Compound	Case	Method	d$_{min}$(Pt-Pt) in the cluster [Å]	Nearest-neighbor distance to a surface W atom [Å]	sum of the Bader charges of the cluster atoms [e]	net Hirshfeld spin moment of the cluster [μ_B]	Adhesion energy of the cluster to the support, without cluster relaxation energy (positive = attractive) [eV]
supported Pt_2 cluster on W(110) with a half-monolayer (2×1) adlayer of O in 3-fold hollows	energetically preferred 3D or upright adsorption geometry	r²SCAN+rVV10	2.38	2.51	-0.69	0.7	4.90